Calculated properties

Compound; Symmetry; System; Method; Surface energy [J/m²]
(103)-oriented Al5FeMn4 surface; #123; -; r2SCAN meta-GGA; 1.72
chalcopyrite CuInSe2; I-42d; (102) surface; r2SCAN meta-GGA; 0.46
(11-20)-oriented Al3Pt2La surface; #191; -; r2SCAN meta-GGA; 1.40
(103)-oriented Al2Nd2SrO7 surface; #139; -; r2SCAN meta-GGA; 1.63
(041)-oriented Co5Fe2Si surface; #55; -; r2SCAN meta-GGA; 2.29
(02-21)-oriented Al3O3N surface; #166; -; r2SCAN meta-GGA; 2.20
Sc5Rh2Ga4; Pbam; (110) surface; r2SCAN meta-GGA; 1.54
(11-20)-oriented Bi3AsTe6 surface; #160; -; r2SCAN meta-GGA; 0.38
(120)-oriented ReCr4 surface; #87; -; r2SCAN meta-GGA; 2.67
(010)-oriented ZrAsSe surface; #71; -; r2SCAN meta-GGA; 0.64
(001)-oriented dizinc stannate surface; #91; -; r2SCAN meta-GGA; 1.22
(130)-oriented Pd5Ge surface; #12; -; RPBE; 1.14